First-principles data

formula	space group	case	method	result	measured
CoCu5	P4/mmm	-	MACE-MPA-0 (machine-learned potential)	elastic constant C44 83.66 GPa; Poisson's ratio (Hill average) 0.332; longitudinal speed of sound in a polycrystal 4.857 km/s; transverse speed of sound in a polycrystal 2.434 km/s; elastic Debye temperature 356.5 K	-
triclinic AgGaCl4 (silver tetrachlorogallate)	P-1	-	HSE06+D3(BJ)	calculated smallest direct gap 4.656 eV	-
trigonal C6Mo2Si3Ti	P3m1	-	SCAN+rVV10	volume 11.5 Å³/atom	-
rhombohedral As2BGa	R3m	-	r²SCAN	elastic constant C33 236.3 GPa; elastic constant C44 58.55 GPa; Poisson's ratio (Hill average) 0.212; Vickers hardness (empirical estimate) 10.16 GPa; longitudinal speed of sound in a polycrystal 5.904 km/s; transverse speed of sound in a polycrystal 3.570 km/s	-
NiAs-type PtSn	P63/mmc	-	r²SCAN	lattice constant a 4.142 Å; lattice constant c 5.482 Å; density 12.80 g/cm³; mean distance to the nearest neighbour 2.748 Å; shortest distance from Sn to its first shell of neighbours 2.756 Å; longest distance from Sn to its first shell of neighbours 2.756 Å	a = 4.11 Å (NiAs type), density 13.18 g/cm³ (niggliite, nickeline group)
tetragonal Al5Cu2Ti	I4/mmm	-	HSE12	calculated band gap 0.00 eV	-
delafossite AgO2Sc	-	-	SevenNet-l3i5+D3(BJ) (machine-learned potential)	energy of formation -2.32 eV/atom	-
monoclinic As5BGa2In2	Cm	uniaxial [100] strain of -2%	HSE	calculated band gap 0.90 eV	-